Calculated properties

AgTe (F-43m, cubic), on the lattice of AgSe by GGA-PBEsol (remark: without LO-TO splitting) → highest zone-center phonon frequency 209 cm⁻¹